Crystal	System	Method	Remark	Result
water attack on the SiN_x model cluster Si(NH2)2(OH)-NHSiH3 in the aqueous phase with rupture of the Si–N bond	associative reaction in pure water with 2 more waters included explicitly	ωB97M-V/C-PCM//B3LYP-D4	this method missed its lab check	G(TS4) − G(separated reactants) for Si-N cleavage at 25 °C 48.9 kJ mol⁻¹; G_rel of the product complex (25 °C, reference: infinitely separated reactants) -27.0 kJ mol⁻¹
Ta-N bond cleavage of TaO(OH)2-NHTaO(OH)2 by aqueous HO2⁻ with retention of its O-O bond, as a cluster model of the oxidised surface of a nitride of Ta	microsolvated by 3 extra waters, 1 mol/L etchant, metal binds the entering ligand first	LC-ωPBE-D3(BJ)/SMD//B3LYP-D4	this method missed its lab check; includes the metal's uptake of water; the metal may hold too few waters; forms with a further bridge, which can be much lower, were left out	G(TS4) − G(separated reactants) for Ta-N cleavage at 25 °C -144.2 kJ mol⁻¹; G_rel of the product complex (25 °C, reference: infinitely separated reactants) -213.0 kJ mol⁻¹
Si-Si bond scission of the silicon model cluster SiH3-SiH3 by F⁻ in water	6 added explicit waters, c(etchant) = 1 mol/L, along the associative path	ωB97M-V/C-PCM//B3LYP-D4	this method missed its lab check; in ωB97M-V/SMD it lies below a neighboring minimum, so is no barrier from that side	ΔG(TS4) vs. separated reactants (H transfer, 25 °C) 71.4 kJ mol⁻¹
zirconium–oxygen bond rupture by the combined action of HF and H3O⁺ in water for the ZrF3–OSi(OH)3 cluster representing zirconium silicate	extra explicit H2O: 3, etchant: 1 mol/L, preassociated, pathway: metal binds incoming ligand first	LC-ωPBE-D3(BJ)/SMD//B3LYP-D4	this method missed its lab check; includes the metal's uptake of water; the metal may hold too few waters; forms with a further bridge, which can be much lower, were left out	G(TS4) − G(separated reactants) for Zr-O cleavage at 25 °C -44.8 kJ mol⁻¹; G_rel of the product complex (25 °C, reference: infinitely separated reactants) -64.7 kJ mol⁻¹
cleavage of the Si-N bond in Si(NH2)2(OH)-N(SiH3)2 (Si3N4 cluster model) by aqueous HF in the presence of H3PO4	3 additional explicit water molecules, 1 M preassociated etchant, associative pathway	LC-ωPBE-D3(BJ)/SMD//B3LYP-D4	this method missed its lab check	G(TS4) − G(separated reactants) for Si-O cleavage at 25 °C -55.5 kJ mol⁻¹; ΔG for forming the fourth intermediate, an adduct, from the isolated reactants at 25 °C -75.9 kJ mol⁻¹; Gibbs energy of the fifth transition state relative to the separated reactants (Si-O forms, 25 °C) -53.2 kJ/mol; ΔG(INT5, adduct) at 25 °C relative to separated reactants -81.0 kJ mol⁻¹; Gibbs energy of the sixth transition state relative to the separated reactants (2 H transfers, 25 °C) -58.4 kJ/mol; ΔG(INT6) vs. separated reactants (adduct, 25 °C) -81.2 kJ mol⁻¹
rupture of the Si–O bond of Si(OSiH3)3-OH (a molecular model of SiO2) by H2PO4⁻-assisted water attack in aqueous medium	3 added explicit waters, c(etchant) = 1 mol/L, along the associative path	ωB97M-V/C-PCM//B3LYP-D4	this method missed its lab check	G(TS4) − G(separated reactants) for Si-O cleavage at 25 °C 51.5 kJ mol⁻¹; G_rel of the product complex (25 °C, reference: infinitely separated reactants) 21.2 kJ mol⁻¹